Simulation summary

Crystal & Symmetry & Functional & Phonon-limited resistivity at 300 K along the best direction, with spin-orbit coupling [μΩ cm] & Ratio of the highest to the lowest resistivity by direction, with spin-orbit coupling & Phonon-limited resistivity at 77 K by Ziman's formula, with spin-orbit coupling [μΩ cm] & Rise of the phonon-limited resistivity with temperature at 300 K, with spin-orbit coupling [% per K] & Drude lifetime of the electrons at 300 K, with spin-orbit coupling [fs] & Plasma energy in PBEsol, with spin-orbit coupling [eV] \\
\hline
cubic ReO$_{3}$ & #221 & DFT-PBEsol & 5.78 & 1 & 0.32 & 0.552 & 26.5 & 5.65 \\
H2 Li1 Pt1 & #166 & DFT-PBEsol & 3.98 & 120.81 & 1.01 & 0.364 & 33.6 & 4.95 \\
Pd2Hg & Immm & DFT-PBEsol & 2.77 & 1.19 & 0.54 & 0.351 & 41.4 & 6.33 \\